1. 2H-AlN, hafnium-on-aluminum substitution paired with a nitrogen vacancy defect, charge +1, spin 1/2, about Cs symmetry, nucleus: Al with 3 N at 1.88 to 1.91 Å, 3.01 Å from the atom with the most spin, mean of 2 alike: HSE (remark: the isotropic part lacks core polarization) principal ²⁷Al hyperfine coupling of smallest magnitude 129 MHz, ²⁷Al principal hyperfine constant A_ii (middle in magnitude) 130 MHz, largest-magnitude principal value of the ²⁷Al hyperfine tensor 170 MHz
2. alpha-Al2O3 (space group R-3c), Bi on Al's site, charge -1, spin 1/2, about C3 symmetry, nucleus: Al with 6 O at 1.80 to 1.99 Å, 3.92 Å from the atom with the most spin, mean of 3 alike: HSE (remark: the isotropic part lacks core polarization) principal ²⁷Al hyperfine coupling of smallest magnitude 3.45 MHz, ²⁷Al principal hyperfine constant A_ii (middle in magnitude) 3.87 MHz, largest-magnitude principal value of the ²⁷Al hyperfine tensor 5.18 MHz